trigonal Al3PAs2 (P3m1, trigonal), (11-20) surface, d_slab = 8.0 Å
functional: GGA-PBE
specific surface energy: 0.74 J/m^2